When La3BeAlS7 in P6_3, no. 173 is calculated with HSE06, the computed band gap is 3.01 eV.
When GeS2 (phase not stated) is measured, the band gap is 3.4 eV. We ran HSE06 on GeS2 in Ibam, no. 72 and found that its computed band gap is 3.03 eV.
When BaPo(BO3)2 in R-3 is calculated with r2SCAN shifted to the HSE06 gap, the refractive index at 589 nm (across c) is 1.98 and the refractive index at 589 nm (along c) is 1.88.
We ran r2SCAN+rVV10 shifted to the HSE06 gap on Cs3NbOS3 in R3m, no. 160 and found that its refractive index at long wavelengths is 1.98, its electronic permittivity is 3.91, its refractive index at 589 nm is 2.06, its birefringence at long wavelengths is 0.103, its birefringence at 589 nm is 0.146 and its Abbe number is 15.
When BaNiGe3 in I4mm, no. 107 is calculated with r2SCAN, the colour CIELAB (L*) is 78, the colour CIELAB (a*) is -1, the colour CIELAB (b*) is 3 and the colour CIELAB (C*) is 3.
When BaTb2S4 in Pnma, no. 62 is calculated with r2SCAN+rVV10 shifted to the HSE06 gap (remark: 4f levels left out), the computed onset above band gap is 0.77 eV, the onset of direct absorption at 10 per μm is 3.97 eV, the direct absorption at 589 nm is 0.00 per μm and the efficiency of an ideal solar cell 0.5 μm thick by direct absorption is 2.5 %.
When Y2Co2SnGeC in Cm is calculated with r2SCAN, the elastic constant (C46) is 5.8 GPa.
When BaSr2CdO4 in Cmcm, no. 63 is calculated with r2SCAN shifted to the HSE06 gap, the refractive index at 589 nm (along a) is 1.97, the refractive index at 589 nm (along b) is 1.98 and the refractive index at 589 nm (along c) is 1.94.